{"formula": "arsenopyrite-type FeAsTe", "case": "-3% strain along [010], no Poisson relaxation", "xc": "N12", "remark": "without LO-TO splitting", "maximum zone-center phonon frequency (no LO-TO splitting) [cm⁻¹]": 366}
{"formula": "FeGe2", "sg": "I4/mcm, no. 140", "case": "pressure: 3 GPa", "xc": "r2SCAN meta-GGA", "remark": "without LO-TO splitting", "maximum zone-center phonon frequency (no LO-TO splitting) [cm⁻¹]": 329}
{"formula": "3R-NbSe2", "sg": "R3m, no. 160", "case": "(0001) plane strained biaxially by +1%", "xc": "GFN1-xTB (tight binding)", "remark": "doubtful: it relaxed to a cell whose proportions differ from the given one's by over 8%; without LO-TO splitting", "maximum zone-center phonon frequency (no LO-TO splitting) [cm⁻¹]": 259}
{"formula": "Nb7Cr", "sg": "Cmmm, no. 65", "xc": "SevenNet-0 (machine-learned potential)", "remark": "without LO-TO splitting", "maximum zone-center phonon frequency (no LO-TO splitting) [cm⁻¹]": 163}